| formula | symmetry | system | functional | remark | formation energy [eV] |
|---|---|---|---|---|---|
| Nb$_2$Ru$_7$Al$_5$ | P2/m | $\mathrm{V_{Ru}}$ (q = 0) center (site 1 of 4), 28-atom cell, from the pure elements | LDA | doubtful: it includes the strain energy of another functional's geometry | 1.83 |
| Ag$_2$SnSb | P2$_1$/m | $\mathrm{Ag_{Sn}}$ (q = 0) center, 32-atom cell, from the pure elements | r2SCAN-L | doubtful: it includes the strain energy of another functional's geometry | 0.04 |
| Ir$_4$Cu$_3$O$_{12}$ | Im$\bar{3}$ | $\mathrm{V_{Cu}}$ (q = 0) center, 38-atom cell, from the pure elements | PET-OMAD-S (machine-learned potential) | - | 1.34 |
| SrCaSn$_2$Te$_4$ | P2/m | $\mathrm{V_{Te}}$ (q = 0) center (next to 2 Ca, 3 Sn and 1 Sr), 32-atom cell, from the pure elements | LDA | doubtful: it includes the strain energy of another functional's geometry | 3.15 |
| CdOsF6 | R-3 | neutral Cd vacancy, 32-atom cell, from the pure elements | SevenNet-0 (machine-learned potential) | - | 2.53 |
| Sn$_4$PtS$_9$Se | P3m1 | $\mathrm{V_{Sn}}$ (q = 0) center (site 3 of 4), 45-atom cell, from the pure elements | r2SCAN+D3(BJ) | - | 3.64 |
| Sn$_4$GeSi$_3$ | P1 | $\mathrm{V_{Ge}}$ (q = 0) center, 32-atom cell, from the pure elements | MACE-MPA-0 (machine-learned potential) | - | 0.58 |
| InGa$_4$AsSb$_4$ | Cm | $\mathrm{V_{Ga}}$ (q = 0) center (site 4 of 4), 30-atom cell, from the pure elements | r2SCAN | doubtful | 2.39 |
| Ta$_2$W$_3$C$_5$ | P$\bar{6}$m2 | $\mathrm{W_{Ta}}$ (q = 0) center, 40-atom cell, from the pure elements | PET-OMAD-S (machine-learned potential) | - | -0.06 |
| Pd14AuBi | P4/mmm | neutral Au-on-Pd antisite (site 4 of 5), 32-atom cell, from the pure elements | PET-OMat-S (machine-learned potential) | - | -0.28 |
| Rh$_3$Cu$_5$ | R$\bar{3}$m | $\mathrm{N_{i}}$ (q = 0) center, 32-atom cell, Rh-rich | optPBE-vdW | doubtful: it includes the strain energy of another functional's geometry | 1.08 |
| NbCoAl$_5$ | P4/mmm | $\mathrm{Nb_{Co}}$ (q = 0) center, 28-atom cell, from the pure elements | MACE-MPA-0 (machine-learned potential) | - | 3.23 |
| Ti3C2O | C2/m | neutral Ti vacancy (site 1 of 2), 36-atom cell, from the pure elements | MACE-MPA-0 (machine-learned potential) | - | 4.93 |
| Mo$_3$VS$_6$Se$_2$ | P$\bar{6}$m2 | $\mathrm{H_{i}}$ (q = 0) center, 36-atom cell, from the pure elements | TM | doubtful: it includes the strain energy of another functional's geometry | -0.24 |
| NbWMo$_2$Se$_8$ | Cm | $\mathrm{H_{i}}$ (q = 0) center, 24-atom cell, from the pure elements | HSE06 | doubtful: it includes the strain energy of another functional's geometry | 0.75 |
| MnCoGe | P31m | $\mathrm{V_{Co}}$ (q = 0) center, 27-atom cell, from the pure elements | vdW-DF2 | doubtful: it includes the strain energy of another functional's geometry | -0.70 |
| Si9C | I-4 | neutral F interstitial, 30-atom cell, Si-rich | r2SCAN | - | -1.57 |
| Ba3Pt7Sn2 | C2/m | neutral Ba-on-Pt antisite (6-fold site), 36-atom cell, from the pure elements | PBEsol | - | 2.02 |
| PbSi$_2$C$_3$ | P3m1 | $\mathrm{V_{C}}$ (q = 0) center (site 4 of 6), 36-atom cell, from the pure elements | PBEsol+D3(BJ) | doubtful: it includes the strain energy of another functional's geometry | 3.64 |
| Ti$_2$Pt$_9$In | P4/mmm | $\mathrm{V_{Pt}}$ (q = 0) center (site 3 of 4), 24-atom cell, from the pure elements | PET-OMat-S (machine-learned potential) | - | 2.07 |
| MgPt$_5$Ga | P4/mmm | $\mathrm{V_{Mg}}$ (q = 0) center, 28-atom cell, from the pure elements | HSE06 | doubtful: it includes the strain energy of another functional's geometry | 3.85 |
| LaZrNi8B2 | P6/mmm | neutral La-on-Ni antisite (6-fold site), 36-atom cell, from the pure elements | SevenNet-0 (machine-learned potential) | - | 1.41 |
| YbBi2O4Cl | P4/mmm | neutral O vacancy, 32-atom cell, from the pure elements | SevenNet-0 (machine-learned potential) | - | -0.80 |
| CrNi$_3$ | P4/mmm | $\mathrm{V_{Ni}}$ (q = 0) center (next to 12 Ni), 36-atom cell, Cr-rich | r2SCAN | - | 1.84 |
| TiNb$_2$Ru$_4$Al | R$\bar{3}$m | $\mathrm{C_{i}}$ (q = 0) center, 32-atom cell, from the pure elements | r2SCAN | - | 0.53 |
| MgLaCu | P$\bar{6}$2m | $\mathrm{V_{La}}$ (q = 0) center, 27-atom cell, from the pure elements | vdW-DF-cx | doubtful: it includes the strain energy of another functional's geometry | 2.75 |
| Ba$_2$ZnIn$_3$Ga$_4$ | P$\bar{4}$m2 | $\mathrm{V_{Ga}}$ (q = 0) center (site 3 of 3), 30-atom cell, from the pure elements | PBEsol | - | 1.10 |
| CuInHf2O6 | R3 | neutral In vacancy, 40-atom cell, from the pure elements | HSE06+D3(BJ) | doubtful: it includes the strain energy of another functional's geometry | 3.49 |
| Ca$_2$NH | Fd$\bar{3}$m | $\mathrm{H_{i}}$ (q = 0) center, 32-atom cell, from the pure elements | LDA | doubtful: it includes the strain energy of another functional's geometry | 0.68 |
| SrLa$_2$Ag$_2$Al$_7$ | C2/m | $\mathrm{La_{Ag}}$ (q = 0) center, 36-atom cell, from the pure elements | PET-OMat-S (machine-learned potential) | - | 1.68 |
| In$_4$Al$_3$Sb$_7$ | Cm | $\mathrm{V_{Sb}}$ (q = 0) center (site 3 of 7), 42-atom cell, from the pure elements | MACE-MPA-0 (machine-learned potential) | - | 2.25 |
| BaCaGa | P4/nmm | neutral Ca-on-Ba antisite, 24-atom cell, from the pure elements | r2SCAN | - | 0.26 |